According to the study of doping limits (r2SCAN, against HSE06's band edges), MgBeC in #194 has a p-type dopability limit above the valence band edge of -0.46 eV and a CBM energy minus n-type Fermi-level pinning energy of -0.10 eV. According to r2SCAN+rVV10, Ta$_{3}$S$_{2}$ in #139 has an exfoliation energy per unit area of 35.6 meV/Å² and an exfoliation energy E$_{exf}$ (dispersion term omitted) of 8.7 meV/Å². According to r²SCAN, MgAs in #61 has a magnetic moment per atom of 0.00 μB per atom. At the r2SCAN+rVV10 level, Cu$_{3}$Bi$_{2}$S$_{2}$ in #199 shows a computed energy gap of 0.00 eV. According to r2SCAN+U+rVV10, NaNiAsO4 in R-3 has a modulus of rigidity (G) of 38 GPa and a tensile modulus of 99 GPa. According to r²SCAN, the (0001) surface plane of KNa$_{11}$Rh$_{6}$F$_{36}$ in #143 (remark: may be polar) has a γ$_{surf}$ of 0.20 J m⁻². At the r2SCAN, against HSE06's band edges level, O vacancy in LaTaO4 in P21 shows an O vacancy donor level below the CBM of 0.41 eV and a deepest defect level measured from the nearest band edge of 0.81 eV. According to r²SCAN, a neutral O vacancy in LaMnTi$_{2}$O$_{6}$ in #26 (O-rich limit) has an E$_{form}$ of 5.85 eV. According to r2SCAN+U, V$_{2}$MoO$_{7}$ in #2 has a mean atomic volume of 12.3 Å³ per atom. At the r²SCAN level, HfV2O7 in C2 shows a heat of formation of -2.92 eV atom⁻¹. At the r²SCAN level, Ta$_{14}$O$_{17}$ in #139 shows a computed energy gap of 0.00 eV. According to OFR2, Ni$_{3}$IrAs$_{3}$Se$_{5}$ in #1 has a heat of formation of -0.36 eV atom⁻¹. At the r2SCAN+rVV10 level, ordered Li$_{2}$Hg$_{0.5}$Cd$_{0.5}$SnS$_{4}$ in #1 shows a mean atomic volume of 23.1 Å³ per atom. At the r²SCAN level, strontium gallate (SrGa$_{2}$O$_{4}$) in #82 shows a bulk elastic modulus of 62 GPa. At the the study of doping limits (r2SCAN+rVV10, against HSE06's band edges) level, Sr2HgO3 in R-3m shows a p-type dopability limit above the valence band edge of 0.10 eV. At the r²SCAN level, MgThGe$_{3}$O$_{9}$ in #148 shows an optical dielectric constant calculated with r2SCAN of 3.73. At the r²SCAN level, Sc$_{10}$C$_{3}$O$_{8}$ in #2 shows a heat of formation of -2.77 eV atom⁻¹. At the r2SCAN+rVV10 level, the (100) surface plane of Cs$_{2}$TiTe$_{3}$ in #63 shows a γ$_{surf}$ of 0.24 J m⁻². According to r²SCAN, Zn7HfTaO4N5 in Cc has a magnetic moment per atom of 0.00 μB per atom. At the r²SCAN level, the (3-1-21) surface plane of Be$_{2}$TiO$_{4}$ in #148 shows a γ$_{surf}$ of 1.22 J m⁻². At the r²SCAN level, Hf$_{8}$HgZn$_{2}$C$_{6}$Bi in #25 shows a heat of formation of -0.79 eV atom⁻¹. At the RPBE level, the (011) surface plane of orthorhombic platinum monogermanide (slab: large) shows a RPBE adsorption energy of O of 1.22 eV, a RPBE E$_{ad}$(CO) of -0.38 eV and a RPBE adsorption energy of O relative to that of CO of 1.60 eV. At the r2SCAN+rVV10 level, RbF in P63/mmc shows a heat of formation of -2.91 eV atom⁻¹. When RbF (B1, Fm-3m) is measured, the formation enthalpy is -557.7 kJ/mol (298.15 K). At the HSE06 level, Ba$_{4}$Sb$_{2}$Te in #9 shows a computed energy gap of 1.55 eV. At the PBEsol level, Zr3Ta3C in Fd-3m (remark: with most of the surface rearranged) shows a surface energy weighted by Wulff facet area fractions of 2.17 J m⁻², a surface area fraction of the dominant form on the equilibrium crystal shape of 34 %, a flatness of the crystal's equilibrium form of 1, an elongation of the equilibrium crystal habit of 1, a Wulff crystal sphericity of 0.97 and an E$_{form}$ (5 nm NP) of 0.097 eV atom⁻¹. According to r²SCAN, ReRuAlSi$_{2}$ in #107 has a modulus of rigidity (G) of 153 GPa and a tensile modulus of 377 GPa. According to PBEsol, the (001) surface plane of NbMoN$_{3}$ in #63 has a γ$_{surf}$ of 1.23 J m⁻². At the r²SCAN level, Ti2Os3Si in P-3m1 shows a modulus of rigidity (G) of 158 GPa and a tensile modulus of 401 GPa. At the r²SCAN level, the (110) surface plane of NiGaAl in #216 (nonmagnetic calculation) shows a γ$_{surf}$ of 1.51 J m⁻². At the PBEsol level, Y2Ni2Cd in P4/mbm shows a bulk elastic modulus of 88 GPa. At the r²SCAN level, a neutral Tl vacancy in TlAcW2O8 in I-4 shows a vacancy-induced change in total magnetic moment of 0.00 Bohr magnetons. According to r²SCAN, a dilute solid solution of rhenium in Ta$_{11}$ReGe$_{24}$ in #21 has a dopant heat of solution ΔH$_{sol}$ of 0.85 eV, a dopant solution energy at the solubility limit of 1.20 eV, an impurity relaxation volume Ω$_{rel}$ of -4.1 Å³ and an E$_{b}$ (solute–vacancy) of 0.35 eV.